Task: estimate the r2SCAN meta-GGA result for Ag₄Cd₃Sn (space group Pmma, orthorhombic).
Answer: D_calc 9.47 g/cm³, E_coh 2.25 eV atom⁻¹ and DOS at E_F 0.28 per eV per atom

Task: estimate the r²SCAN+rVV10 result for tetragonal TeO₂(110) deposited on orthorhombic YF₃(101).
Answer: work of separation (WoS) 0.502 J m-2, minimum distance across the interface d_min 2.28 Å and interface dipole potential -0.497 eV

Q: What does r²SCAN+rVV10 with HSE06 band edges give for the cubic KMgH₃(110)/tetragonal SnO₂(110) interface, fit 2?
A: The VBO (KMgH₃ relative to SnO₂) is 1.64 eV and the CBO (KMgH₃ relative to SnO₂) is 2.40 eV.

Q: What does r²SCAN+rVV10 with HSE06 band edges give for a bilayer with PdS₂ on top of MoSeS (remark: this method failed a lab check: barrier for holes)?
A: The VBO (MoSeS relative to PdS₂) is -0.0570 eV.

Task: estimate the r²SCAN+rVV10 result for monoclinic Pb₂O₃(101̄) deposited on cubic TiNiSn(110).
Answer: work of separation (WoS) 3.98 J m-2, minimum distance across the interface d_min 1.80 Å and interface dipole potential 0.192 eV

Task: estimate the r²SCAN+rVV10 result for cubic Ir(111) deposited on trigonal CaMg₂Sb₂(0001) (remark: this method failed a lab check: work of separation).
Answer: work of separation (WoS) 2.08 J m-2

Q: What does r2SCAN meta-GGA give for Zn on Si(110)?
A: The interfacial energy γ is 0.852 J m-2.

Q: What does r²SCAN+rVV10 give for cubic Ni(100) deposited on tetragonal ZnP₂(001) (remark: this method failed a lab check: work of separation)?
A: The work of separation (WoS) is 2.73 J m-2.